DFT results

Calculations on ZrNi₄P₂ in P4₂/mnm, tetragonal with r2SCAN (remark: doubtful: the average over energy may be far from the value at the Fermi level itself, and can even change the other way) yield a density of states within about 0.4 eV of the Fermi level of 0.680 states/eV per atom.

Calculations on PdAu₃Ag₅Sn₃ in P3m1, trigonal with HSE06 yield a density of states within about 0.4 eV of the Fermi level of 0.291 states/eV per atom.

With PBEsol, we obtain for a neutral Au monovacancy in YAuBi₂ in P4/mmm, tetragonal (32-atom cell) a density of states within about 0.4 eV of the Fermi level of 0.475 states/eV per atom.

With r²SCAN+rVV10, we obtain for a Sn atom occupying a Ga lattice site (site 2 of 2) in VGa₃ in I4/mmm, tetragonal (1 in 27) a density of states within about 0.4 eV of the Fermi level of 0.286 states/eV per atom.